According to DD-PBE0, C6H14N2 in P21/c (biaxial ε∥ = +1.5%, (001) plane) has a calculated energy band gap of 7.87 eV.

At the BEEF-vdW level, In2PbC in P63/mmc shows a lowest optical-branch frequency at the BZ center (negative for an imaginary mode) of 15.84 1/cm.

According to PBEsol+SOC, BaCo2H6 in P6/mmm has a largest local spin magnetic moment μ_spin of 1.106 μB and a largest orbital moment magnitude on any atom of 0.081 μB.

At the MACE-MPA-0 (machine-learned potential) level, Ba2Mg4CoPt in Pm shows a V/N of 26.9 Å³ per atom.